Computed values

According to Meep, on r2SCAN with the gap of HSE06, half-Heusler ScPdSb (F-43m) (gap: HSE06, wavelength: 248, period: 100, width: 30, height: 150) has a wire grid polarizer contrast ratio at 248 nm of 30.4 dB and a 248 nm transmittance as a wire-grid polarizer of 45 %. According to Meep, on r2SCAN, SrAg2SiSe4 (I222) (gap: own, wavelength: 248, period: 100, width: 30, height: 150) has a wire grid polarizer contrast ratio at 248 nm of 36.6 dB and a 248 nm transmittance as a wire-grid polarizer of 44 %. At the Meep, on r2SCAN+rVV10 with the gap of HSE06 level, Bi3SbSe3 (P21/m) shows a wire grid polarizer contrast ratio at 248 nm of 20.6 dB and a 248 nm transmittance as a wire-grid polarizer of 50 %. According to Meep, on r2SCAN, BaOs4B4 (P42/n) has a wire grid polarizer contrast ratio at 248 nm of 31.4 dB and a 248 nm transmittance as a wire-grid polarizer of 47 %. At the Meep, on r2SCAN+U with the gap of HSE06 level, delafossite CuRhO2 (R-3m) shows a wire grid polarizer contrast ratio at 248 nm of 33.5 dB and a 248 nm transmittance as a wire-grid polarizer of 44 %. At the Meep, on r2SCAN with the gap of HSE06 level, bixbyite In2O3 (Ia-3) shows a wire grid polarizer contrast ratio at 248 nm of 7.2 dB and a 248 nm transmittance as a wire-grid polarizer of 74 %. According to Meep, on r2SCAN+U with the gap of HSE06, ordered W0.5Mo0.5O3 (P-1) (gap: HSE06, wavelength: 248, period: 100, width: 27, height: 150) has a wire grid polarizer contrast ratio at 248 nm of 50.7 dB and a 248 nm transmittance as a wire-grid polarizer of 50 %. According to Meep, on r2SCAN+U with the gap of HSE06, zircon-type scandium vanadate has a wire grid polarizer contrast ratio at 248 nm of 7.2 dB and a 248 nm transmittance as a wire-grid polarizer of 73 %.